DFT results

| compound | symmetry | functional | result |
|---|---|---|---|
| Ge5Te6 | R-3m | r2SCAN | ω_p (E ∥ a) 3.4 eV; plasma frequency ω_p along c 2.4 eV |
| SbSe2 | C2/m | r²SCAN+rVV10 and r²SCAN | Fröhlich electron-phonon coupling parameter for holes 0.954; hole polaron binding energy 14 meV; hole-polaron mass m_pol 0.31 m_0; mean polar LO phonon energy 15 meV |